Computed values

According to r²SCAN, a freestanding 0.77-nm-diameter nanowire oriented along the [101̄0] direction of rhenium (Re) in P6₃/mmc (15 atoms per unit cell, T = 300 K, transport along the wire axis) (remark: not checked against measurements) has a ballistic conductance G with a rigid -0.2 eV shift of the Fermi level of 4.24 G₀, a ballistic conductance G with a rigid -0.1 eV shift of the Fermi level of 2.68 G₀, a ballistic conductance G with a rigid +0.1 eV shift of the Fermi level of 4.14 G₀ and a ballistic conductance G with a rigid +0.2 eV shift of the Fermi level of 5.62 G₀.
At the r²SCAN level, a free-standing 0.77 nm diameter [001] nanowire of Al3Hf in I4/mmm (D022 structure, 24 atoms per repeat, as Al18Hf6, 300 K, current along the wire) (remark: not checked against measurements; partly reconstructed from the ideal cut; magnetic here, unlike the bulk, perhaps spuriously; functionals differ widely on its moments; its moments gain little, and may vanish with more k-points) shows a G_ball of 1.73 G₀, an area-normalized ballistic conductance of 0.291 ×10¹⁵ S/m², an area-normalized ballistic conductance relative to bulk of 0.614, a CRTA conductivity divided by the bulk value at identical τ of 0.273 and a majority-spin fraction of the ballistic conductance of 58 %.